First-principles data

1. Sr2PdTiO6 [P63/mmc]: HSE06 calculated least direct gap 3.42 eV
2. orthorhombic CaNi3Zn2 [Cmmm]: r2SCAN phonon-limited resistivity at 300 K along the best direction 10.85 μΩ cm
3. rhombohedral PbHfF6 [R-3]: HSE06 calculated least direct gap 7.12 eV
4. monoclinic Li2FeInO4 [Pm]: r2SCAN, at 0 K, by one route spontaneous polarisation 79.4 μC/cm²
5. orthorhombic BaVO3F [Pnma]: r2SCAN density 4.19 g/cm³, energy above competing phases 50 meV/atom, cohesive energy 5.81 eV/atom
6. hexagonal zirconium trichloride [P-62m]: r2SCAN, of the electrons alone birefringence 2.511, refractive index 2.826
7. monoclinic Ca2Mg2WSb2O12 [C2/m]: r2SCAN net moment 0.0 μB per atom
8. cubic Rb2LiAlCl6 [Fm-3m]: r2SCAN+rVV10 net moment 0.0 μB per atom